At the r2SCAN+rVV10 level, P6/mmm NbAu2(10-10) on Pnma GdAlO3(110) (remark: this method failed a lab check: work of separation) shows a work of separation of 2.64 J/m².